Computed values

With SevenNet-0 (machine-learned potential), we obtain for BaSnSb2O8 [P-3m1] a bulk modulus of 55 GPa.
Calculations on Mo4AlPt3 [Amm2] with PBEsol yield a bulk modulus of 268 GPa.
With rVV10, we obtain for BiSb3S4TeSe [Cm] a bulk modulus of 32 GPa.
With rVV10, we obtain for GeSn2S2Se4 [P3m1] a bulk modulus of 35 GPa.
With HSE06, we obtain for Y3RuZn2 [P4/mmm] a bulk modulus of 75 GPa.
Calculations on W2Al [I4/mcm] with HSE06 yield a bulk modulus of 258 GPa.
With SevenNet-0 (machine-learned potential), we obtain for Sn2Si2Ge [Cm] a bulk modulus of 54 GPa.
With PET-MAD-S 1.6 (machine-learned potential), we obtain for CsRbV2P4 [F-43m] a bulk modulus of 48 GPa.
Calculations on lithium gallium selenide [P3m1] with PBEsol yield a bulk modulus of 35 GPa.
With PET-OMAD-S (machine-learned potential), we obtain for CuHg2GaS4 [I-4] a bulk modulus of 69 GPa.
Calculations on Sb2AlP2As [P-3m1] with r²SCAN yield a bulk modulus of 85 GPa.
Calculations on Ba4MgAl [P4/mmm] with HISS yield a bulk modulus of 13 GPa.
Calculations on BaHgPH [P4/nmm] with PET-MAD-S 1.6 (machine-learned potential) yield a bulk modulus of 36 GPa.
Calculations on Hg4STe3 [R3m] with PET-OMat-S (machine-learned potential) yield a bulk modulus of 35 GPa.
Calculations on HfSn3S6Te2 [P3m1] with rVV10 yield a bulk modulus of 35 GPa.
Calculations on RbAlSbH [R3m] with PBEsol yield a bulk modulus of 28 GPa.
With PBEsol, we obtain for Rb2Li2Cd2Se3S [C2] a bulk modulus of 25 GPa.
With PBEsol, we obtain for BaMg2AgGa [I4mm] (remark: doubtful: it relaxed to a cell whose proportions differ from the given one's by over 8%) a bulk modulus of 40 GPa.
With PBEsol, we obtain for CaLuSe2 [R-3m] a bulk modulus of 70 GPa.
Calculations on ZnSe2C2O6F6 [R-3] with HSE06+D3(BJ) yield a bulk modulus of 13 GPa.
With r²SCAN, we obtain for AuAgSn [F-43m] a bulk modulus of 85 GPa.
Calculations on PtAgCu [I4mm] with PBEsol yield a bulk modulus of 181 GPa.
With PET-MAD-S 1.6 (machine-learned potential), we obtain for wolframite-type gallium niobate a bulk modulus of 203 GPa.
Calculations on Na2TlBiIBr5 [P1] with PET-OMat-S (machine-learned potential) yield a bulk modulus of 14 GPa.